Simulation summary

ReB2-type WB2 [P63/mmc] was studied in PBEsol, where its electron-phonon resistivity at 300 K equals 10.0 uOhm cm.
intermetallic Ca2AuIn [P4/mmm] was studied in r2SCAN, where its formation energy from the elements equals -0.69 eV atom⁻¹.